Simulation summary

We ran TASK on interstitial H near the interface of SiO2 on Si(111) (3.4 Å into the amorphous SiO2 from interface 1, bonded to 1 O at charge +1, bonded to 1 Si at charge -1) (remark: one site in one model; one charge is only metastable; its rebonding leaves an atom further out short of a bond; the H stays a proton, with its electrons on the stack's own atoms; the same calculation in HSE06 missed its lab check) and found that its (+1/0) charge transition level above the Si VBM is 1.51 eV.